rhombohedral ZnTiO3 (R-3c) by DFT (r2SCAN) → Zn–O nearest-neighbor distance 1.93 Å, Ti–O nearest-neighbor distance 1.96 Å
hexagonal V3S4 (P6_3/m) by hybrid DFT (HSE06) → calculated energy band gap 1.09 eV
hexagonal LaPtAl (P-62m) by DFT (r2SCAN) → volume-normalised absorption cross-section of a small spherical particle in water over 400–700 nm 18 μm²/μm³, volume-normalised absorption cross-section of a small spherical particle in water over 700–1350 nm 5.8 μm²/μm³
rhombohedral Cs3Sc3ZrTe8 (R-3m) by r2SCAN+rVV10 → Sc quadrupolar coupling constant CQ (absolute value) 3.12 MHz, highest NQR transition frequency for Sc 0.609 MHz, main component Vzz of the EFG tensor at Zr -0.67 ×10²¹ V/m², Zr quadrupolar asymmetry parameter ηQ 0.00, Zr quadrupolar coupling constant CQ (absolute value) 2.87 MHz, highest NQR transition frequency for Zr 0.861 MHz